yttrium aluminum garnet (YAG), Nb substituting for Y / HSE06 hybrid DFT / shortest Nb–O bond length, q = -1 2.33 Å / off-centre displacement of the Nb atom at charge -1 0.00 Å